When Ba6Mg2MnHfMo2O18 [Immm] is calculated with r2SCAN+U, the formation energy is -2.93 eV/atom.

We ran r2SCAN on Ir₉LaRb₁₀O₃₀ [R3̄m] and found that its formation energy is -1.32 eV/atom.

We ran r2SCAN on B₆AsP₅ [C222] and found that its volume is 12.0 Å³/atom.

When a MgGe₂Te₂(011̄2) slab [P3̄m1] is calculated with r2SCAN+rVV10, the surface energy is 0.55 J/m2.

We ran r2SCAN on GaZn₂Sr₂LiN₄ [P2₁] and found that its density is 5.52 g/cm³, its energy above competing phases is 35 meV/atom and its cohesive energy is 3.58 eV/atom.

When an α-MnAs(101̄2) slab [P6₃/mmc] is calculated with r2SCAN, the surface energy is 0.83 J/m2.

When a NiMg₃SbTe₂(101̄7) slab [R3m] is calculated with r2SCAN (remark: on the Mg side of (10−17), nearest to Ni), the barrier to splitting gaseous H2 in r2SCAN is 0 eV.

When LaBiO3 [P4/nmm] (element: O, temperature: 1200, vacancies: 2) is calculated with PET-MAD corrected by r2SCAN+U, by classical dynamics, the log10 of O's tracer diffusion coefficient (or its upper limit) at 1200 K with 2% of its sites empty, in dynamics under a potential corrected by DFT is -5.22 cm²/s, the log ionic conductivity of O (or its upper limit) at 1200 K with 2% of its sites empty is 0.19 log₁₀ of S/cm and the activation energy of O's diffusion with 2% of its sites empty, in dynamics under a potential corrected by DFT is 0.49 eV.

We ran r2SCAN+rVV10 on GeSe₂ [P2₁/c] and found that its volume is 27.6 Å³/atom.

We ran r2SCAN on an α'-Sr₂SiO₄(013) slab and found that its surface energy is 0.99 J/m2.

We ran r2SCAN on Mo₂ZnO₄ [C2/c] and found that its formation energy is -1.70 eV/atom.

We ran r2SCAN+rVV10 on ordered GaSe₀.₇₅S₀.₂₅ [P6₃mc] and found that its volume is 23.8 Å³/atom.

When ordered ReSe₁.₅S₀.₅ [P1̄] is calculated with r2SCAN, the formation energy is -0.50 eV/atom.

We ran r2SCAN on Ta₄Hf₂C₅ [C2/c] and found that its volume is 12.5 Å³/atom.

We ran r2SCAN on GaAg₂ [P6̄2m] and found that its magnetic moment is 0.00 μB/atom.

We ran r2SCAN on YHoLi₂Te₄ [P2/m] (remark: 4f moments left out) and found that its magnetic moment is 0.00 μB/atom.